At the HSE06 level, HfZr2Co3 (P-3m1) shows a N(E) within ~0.4 eV of EF of 0.372 states/eV per atom and a spin polarization ratio near the Fermi energy of 50.49 %.
At the HSE06 level, a neutral Ga vacancy in CeGa2 (P6/mmm) (24-atom cell) (remark: doubtful: the cells may be in different spin or electronic states, so their differences needn't come from the stated change) shows a N(E) within ~0.4 eV of EF of 0.490 states/eV per atom, a spin polarization ratio near the Fermi energy of -1.29 %, a net μ_spin per cell of 8.499 Bohr magnetons and a maximum local spin moment of 1.001 Bohr magnetons.
At the HSE06 level, a neutral missing Sn atom (site 1 of 6) in Sn₃Ge₂ (Cm) (supercell size: 30 atoms) shows a N(E) within ~0.4 eV of EF of 0.190 states/eV per atom.
According to PBEsol, a neutral missing I atom in a sheet of UNI (supercell size: 24 atoms) has a N(E) within ~0.4 eV of EF of 1.515 states/eV per atom, a spin polarization ratio near the Fermi energy of 93.77 %, a net μ_spin per cell of 17 Bohr magnetons and a maximum local spin moment of 1.567 Bohr magnetons.